Crystal & Space group & System & Theory & Magnetization M [Bohr magnetons per atom] \\
\hline
ferberite (FeWO4) & P2/c & +0.75% shear strain between [100] and [010] & GGA-PBE & 0.7 \\
Cu3ZnF8 & Cmmm & - & GGA-PBEsol & 0.2 \\
Mn2PCl & P3m1 & spins alternating (0001) planes & TPSS & 0.4 \\
Mn2Au3Ni3 & P-4m2 & - & DFT-LDA & 1.1 \\